DFT results

Calculations on the (1 0 0) surface plane of SrHfGeO5 (C2/c) (against: GaN) with band alignment (HSE06, as a correction to r2SCAN) yield a barrier for electrons from GaN by HSE06 of 1.15 eV, a barrier for holes from GaN by HSE06 of 1.12 eV and a limiting barrier from GaN by HSE06 of 1.12 eV.
Calculations on the (1 0 0) surface plane of Sr2ZrSnSi2O10 (P2_1/c) with band alignment (HSE06, as a correction to r2SCAN) yield a barrier for electrons from GaN by HSE06 of 1.60 eV, a barrier for holes from GaN by HSE06 of 1.15 eV and a limiting barrier from GaN by HSE06 at the most stable face of 1.15 eV.
Calculations on the (110) surface of ZnInAlO4 (Cmcm) with band alignment (HSE06, as a correction to r2SCAN) yield a barrier for electrons from GaN by HSE06 of -0.55 eV, a barrier for holes from GaN by HSE06 of 0.70 eV and a limiting barrier from GaN by HSE06 at the most stable face of -0.55 eV.